Calculated properties

With r2SCAN, we obtain for neutral antisite aluminum on the phosphorus sublattice (site 2 of 2) in Al3NP2 (P63mc) (48-atom cell, μi = μi(pure element)) (remark: doubtful) an E_form of 4.0 eV.

With r²SCAN+rVV10, we obtain for InAlGaSe3 (Cm) (remark: doubtful: it includes the strain energy of another functional's geometry) an E_f of -0.7 eV per atom.

Calculations on CrRbCl3 (C2/c) with r²SCAN+rVV10 (remark: not the ground state) yield a largest local magnetic moment (spin contribution) of 3.568 Bohr magnetons.

With r2SCAN, we obtain for neutral antisite zirconium on the titanium sublattice in PdTi2ZrO (I4/mcm) (30-atom cell, μi = μi(pure element)) an E_form of 0.4 eV.

Calculations on CuRh5Fe4 (P4/mmm) with PET-OMat-S (machine-learned potential) yield a volume of 13 A^3/atom.

Calculations on Zn2Au3Pd3Ca8 (Fmm2) with PBEsol yield an electronic density of states near the Fermi level (within about 0.4 eV) of 0.497 states/eV per atom and an alloy formation enthalpy from the Pmm2 parent compounds Ca4Au3Zn and Ca4Pd3Zn of -8.938 meV per atom.

Calculations on Sc5N4 (R-3m) with PET-OMAD-S (machine-learned potential) yield an E_f of -1.9 eV per atom.

Calculations on the (110) PdBaO3 surface (C2/m) (thickness t = 9.7 Å) with HSE06 yield an IP of 4.9 eV.

Calculations on neutral antisite molybdenum on the indium sublattice in MoSnIn2O8 (Cmmm) (periodic cell with 24 atoms) with PBEsol yield a total magnetization of the cell of 1 Bohr magnetons and a largest local magnetic moment (spin contribution) of 0.792 Bohr magnetons.

With SOGGA, we obtain for Te substituting for I in RaBiO2I (Cmcm) (1 in 8) a total magnetization of the cell of 1 Bohr magnetons.

Calculations on a neutral vacancy on the zinc sublattice in ZnScMg2 (F-43m) (32-atom cell, μi = μi(pure element)) with PBEsol (remark: doubtful) yield an E_form of 1.9 eV.

Calculations on the (010) surface of CeCrS3 (Pnma) (3.7 Å film) with MS0 yield an electronic density of states near the Fermi level (within about 0.2 eV) of 0.459 states/eV per atom, a spin polarisation of the electronic states near the Fermi level of 98.48 % and a largest local magnetic moment (spin contribution) of 2.000 Bohr magnetons.